DFT results

Ge(100)-(2×1), with one OH and one H on each dimer, and every OH on the same side of the row, reaction O-H* + Ta(NMe2)5 → O-Ta(NMe2)4* + HNMe2 (first ligand exchange), 1.28 nm² cell by transition-state theory on HSE06-D3(BJ)//r2SCAN+rVV10 (remark: r2SCAN+rVV10 missed its lab check on barriers) -> log10 k (s⁻¹) for barrier crossing from the adsorbed state, 100 °C 11.9, log10 k (s⁻¹) for barrier crossing from the adsorbed state, 200 °C 12.0, log10 k (s⁻¹) for barrier crossing from the adsorbed state, 300 °C 12.1, log10 k (s⁻¹) for barrier crossing from the adsorbed state, 400 °C 12.1
freestanding ZrO2 membrane with (-111) faces and 6 cation layers, derived from the monoclinic P21/c polymorph, 2 Zr of the second cation layer replaced by Nd, with 1 O vacancy, per 44 Å² cell, no adsorbates by one-shot HSE06 on r2SCAN+rVV10 orbitals and geometries (remark: not checked against measurements; includes a move of the O vacancy to the surface) -> solution energy of Nd taking up hexagonal Nd2O3 and giving off monoclinic ZrO2 0.239 eV per Nd